Computed values

With DD-PBE0, we obtain for the F-for-O substitution in amorphous In-Ga oxide with 1 In to every 1 Ga (O site originally coordinated by two Ga at 1.84 and 1.84 Å and one In at 2.18 Å) (remark: a learned potential made the glass; not checked against measurements; one site in one model) a (-1/+1) charge transition level below the CBM of -0.26 eV.
Calculations on the reaction In* + CH3COOH(g) → In(CH3COO)* + H* (on O) at a top In atom (originally bonded to 5 O) on bare bixbyite-type In2O3(111) (simulation cell with a 1.78 nm² cross-section parallel to the surface) with RPBE//r²SCAN+rVV10 (remark: not checked against measurements; a state may be metastable) yield a reaction energy for uptake of the ligand of -1.01 eV.
Calculations on an ordered monolayer of the alcohol C10H5F17O (R-OH → RO* + H*, R = 1H,1H,2H,2H-perfluorodecyl, H* on a surface anion) on bare (111) surface of Cu2O (packing density 1.61 molecules/nm², 1 per supercell) with rev-vdW-DF2 (remark: this kind of calculation missed its lab check; a non-stoichiometric surface may be more stable; protons moved, so the layer isn't quite the equation's product; includes a rearrangement of the surface; the reference surface relaxed to a lower form) yield a monolayer height, measured from the uncoated surface's highest atom to the molecules' highest atom with H omitted of 7.1 Å.
With r²SCAN+rVV10, we obtain for the band of the bend of SiH bonded to two Ge and Si (2 modes per cell) at the reacting site after the step Si-H* + Hf(NMe2)4 → Si-Hf(NMe2)3* + HNMe2 on H/Si0.5Ge0.5(100)-(2×1) with two H per dimer (one on each atom) (cell covering 1.2 square nanometres) (remark: one random arrangement of the alloy; the product may have lower forms) a harmonic vibrational frequency of the band's lowest mode of 608 cm-1 and an ω_harm (highest mode of the band) of 641 cm-1.
Calculations on the removal of one surface atom as H2O(g) on HF-adsorbed anatase TiO2(101) (5.2 HF/nm², initially bare) (simulation cell with a 1.16 nm² cross-section parallel to the surface) with HSE06//r²SCAN+rVV10 (remark: not checked against measurements; an upper bound) yield an energy cost of removal at the easiest site found, with any ligands abstracted from the surface of 1.26 eV.
With B3LYP-D4/C-PCM, we obtain for the second intermediate in the aqueous cleavage of the Si-O bond of Si(OSiH3)2(CH3)-OSiH3 (a cluster model of a low-k organosilicate) by HF with HCl (3 further explicit waters, etchant at 1 mol/L, its parts already together, associative path; at this point: adduct) a Si–O distance to the leaving group of 2.038 Å, a d(Si–F) of the new bond of 1.699 Å and a ∠(new ligand–central atom–leaving group) of 175 deg.
Calculations on Sb_La in rhombohedral LaAlO3 with r²SCAN with HSE06 band edges yield a zero-phonon energy for electron capture at a centre of charge +2 of 3.73 eV, a lattice reorganization energy λ (e⁻ capture, initial q = +2) of 1.74 eV, a ⟨ħω⟩ (e⁻ capture, initial q = +2) of 58 meV, a lower bound to the Huang-Rhys S factor for electron capture at a centre in charge state +2 of 30.1, a classical electron capture barrier for charge state +2 of 0.56 eV and an emission FWHM at 300 K for electron capture in charge state +2 of 0.83 eV.
With ωB97M-V//ωB97X-D3(BJ), we obtain for gaseous W(CO)2(NO) (name: dicarbonyl(nitrosyl)tungsten) (remark: a ground state's spin is unsure; spin-contaminated) an added-electron orbital character not attributable to occupied free-atom shells (geometry-optimized anion) of 8 % and a √⟨r²⟩ of the excess-electron orbital at the anion's equilibrium structure of 2.1 Å.
With r2SCAN, we obtain for Mo_Hf in monoclinic HfO2 [P2_1/c, #14] (q = +2) a minimum principal value of the onsite force-constant tensor Φii of the molybdenum atom of 32.4 eV/Å², an on-site force constant of Mo along the intermediate principal axis of 34.5 eV/Å² and a largest eigenvalue of the on-site force-constant matrix of Mo of 36.5 eV/Å².
With r2SCAN, we obtain for H interstitial in amorphous Ga-Zn-O (Ga:Zn = 5:1) (+1 charge state, OH with O bonded to Ga×2 (1.87/1.91 Å), d(H···O) = 1.6 Å to the next O) (remark: a learned potential made the glass; this method's wavenumbers just missed their lab check) an O-H stretching mode frequency (harmonic) of 2863 cm-1, an oxygen–hydrogen bond length of 1.009 Å and a net atomic charge of H from Bader analysis of 0.64 e.
With ωB97M-V//ωB97X-D3(BJ), we obtain for the gas-phase dissociative electron attachment e⁻ + TeCl(SMe) → TeCl + SMe⁻ (remark: not checked against measurements) a thermodynamic threshold energy at 0 K of 0.36 eV.
With r2SCAN, we obtain for H interstitial in amorphous In-Ga-Zn-O (In:Ga:Zn = 3:1:2) (charge -1, hydroxyl O bonded to Ga at 1.92 Å and In at 2.24 and 2.27 Å, next O at 1.46 Å from H) (remark: a learned potential made the glass; this method's wavenumbers just missed their lab check) an O-H stretching mode frequency (harmonic) of 2285 cm-1, an oxygen–hydrogen bond length of 1.041 Å and a net atomic charge of H from Bader analysis of 0.63 e.
Calculations on the reaction Al* + PMe3(g) → Al(PMe3)* at a top Al atom (originally bonded to 2 O and 2 F) on a-Al2O3 with 7.2 F/nm² (simulation cell with a 1.11 nm² cross-section parallel to the surface) with r²SCAN+rVV10 (remark: not checked against measurements; one patch of a glass that a learned potential made; the surface is metastable, as it has a lower form) yield a reaction energy for uptake of the ligand of -1.67 eV.
Calculations on a pair of neutral Ti and Bi atoms in vacuum (zero of energy at infinitely separated atoms, lowest electronic state obtained) with scalar-relativistic MP2 (remark: not checked against measurements) yield an interatomic potential at 0.45 Å of 3326.7 eV, an interatomic potential at 0.5 Å of 2430.3 eV, an interatomic potential at 0.6 Å of 1359.1 eV, an interatomic potential at 0.7 Å of 784.8 eV, an interatomic potential at 0.8 Å of 476.3 eV and an interatomic potential at 0.9 Å of 303.2 eV.
With r2SCAN, we obtain for the 11 non-hydroxyl O atoms (those within 4 Å of the defect) at interstitial H (charge +1; as a hydroxyl; nearest metals Zn at 2.6 Å, In at 2.7 Å, In at 2.8 Å, Ga at 3.2 Å and Ga at 3.2 Å) in low-density a-InGaZnO4 model with ρ = 5.53 g·cm⁻³ (remark: not checked against measurements; a learned potential made the glass; includes a lasting rearrangement of the glass; without the cell's charged background, about 0.2 eV higher per unit of positive charge) an average O 1s XPS binding-energy shift (initial-state approximation, referenced to the same atoms without the defect) of 0.14 eV.
Calculations on Tl on Ga's site at the antiphase boundary on (110) in GaSb [F-43m] (charge 0, relative to its site in the bulk) with HSE06 on r²SCAN geometries (VASP) (remark: not checked against measurements) yield a site energy at 1.0 Å from the fault center with 1 Ga and 3 Sb neighbors of -0.067 eV and a site energy ΔE for 4-fold Sb coordination, 3.3 Å from the central plane of the planar defect of -0.011 eV.